{"formula": "VTaSe5", "sg": "Pmn21, No. 31", "xc": "HSE06+D3", "enthalpy of mixing ΔH_mix from the Pmmn end members V2Se5 and Ta2Se5 [meV/atom]": 5.806}